Computed values

PBEsol predicts that Hf<sub>2</sub>TaW<sub>2</sub>C<sub>5</sub> (space group C2/m) has a formation energy of -0.53 eV per atom.

PBEsol gives a neutral O interstitial in KMnAs (space group P4/nmm) (24-atom cell, from the pure elements) a formation energy of -0.74 eV.

PBE gives a 2D slab of TaWS<sub>4</sub> a work function of 5.83 eV.

PBEsol predicts that the neutral C interstitial in WC-type niobium nitride (supercell of 36 atoms) has a largest shift of a host atom of 0.811 Å.